Computed values

When trigonal BaFeRhO6 (P312) (external pressure of 4.5 GPa) is calculated with DFT-HSE06 (remark: doubtful), the total magnetic moment per atom is 0.1 μB/atom.